Simulation summary

Task: estimate the DFT (r2SCAN) result for NaBaTiNbO6 (F-43m) (remark: doubtful).
Answer: hole mass (harmonic mean over directions) 1.432 m_e

Task: estimate the DFT-PBEsol result for SnSi5C6 (Cm, no. 8) (biaxially strained by +2.4% in the (001) plane, cell otherwise fixed).
Answer: hole mass (harmonic mean over directions) 0.525 m_e, energy relative to the unstrained cell 18.94 meV/atom and mean in-plane stress, positive in tension 10.75 GPa

Task: estimate the PBE+D3(BJ) result for LiAsO2 (lithium metaarsenite) (P3m1, no. 156).
Answer: hole mass (harmonic mean over directions) 0.456 m_e

Task: estimate the DFT (LDA) result for SnCdO2 (P4mm, no. 99).
Answer: hole mass (harmonic mean over directions) 0.613 m_e

Task: estimate the SCAN result for Mg6CdZnSe8 (C2/m) (remark: doubtful).
Answer: hole mass (harmonic mean over directions) 0.688 m_e

Task: estimate the DFT-PBE result for ordered Mg0.8Zn0.2O (I4/m, no. 87) (remark: doubtful).
Answer: hole mass (harmonic mean over directions) 2.520 m_e

Task: estimate the RPBE result for ordered Ge0.25Si0.75 (Cm, no. 8) ([001] axis strained by +2%, remaining dimensions unchanged).
Answer: hole mass (harmonic mean over directions) 0.261 m_e

Q: What does DFT-PBEsol give for Sc2O3 (scandium oxide) (R-3c, no. 167) (4 GPa) (remark: doubtful)?
A: The hole mass (harmonic mean over directions) is 1.318 m_e.

Q: What does DFT-PBEsol give for B3P2As (Imm2, no. 44)?
A: The hole mass (harmonic mean over directions) is 0.274 m_e, the shear modulus (Hill average) is 150.4 GPa, the Young's modulus (Hill average) is 343.5 GPa, the Poisson's ratio (Hill average) is 0.142 and the Vickers hardness (empirical estimate) is 22.72 GPa.

Q: What does GLLB-SC give for HfSn2GeO8 (Imm2, no. 44)?
A: The hole mass (harmonic mean over directions) is 1.919 m_e.

Task: estimate the DFT-PBEsol result for LiBaP (P-62m).
Answer: hole mass (harmonic mean over directions) 0.295 m_e, shear modulus (Hill average) 16.60 GPa, Young's modulus (Hill average) 43.77 GPa, elastic constant C11 49.14 GPa and elastic constant C12 33.47 GPa

Task: estimate the DFT-PBEsol result for ordered Sc0.5In0.5N (P3m1, no. 156) (remark: doubtful).
Answer: hole mass (harmonic mean over directions) 0.587 m_e

Task: estimate the GFN1-xTB (tight binding) result for Si2C3 (I-4m2, no. 119) (remark: doubtful).
Answer: hole mass (harmonic mean over directions) 0.950 m_e

Q: What does DFT-PBEsol give for MgCdSnGeO6 (R3, no. 146) (uniaxially strained by +2% along [1-100])?
A: The hole mass (harmonic mean over directions) is 1.993 m_e, the energy relative to the unstrained cell is 3.203 meV/atom and the uniaxial stress, positive in tension is 4.632 GPa.

Q: What does DFT (LDA) give for Pb2HgI6 (P3m1)?
A: The hole mass (harmonic mean over directions) is 0.693 m_e.

Task: estimate the DFT-PBEsol result for pyrochlore Y2Mn2O7 (uniaxially strained by -2.25% along [001]) (remark: doubtful).
Answer: hole mass (harmonic mean over directions) 1.924 m_e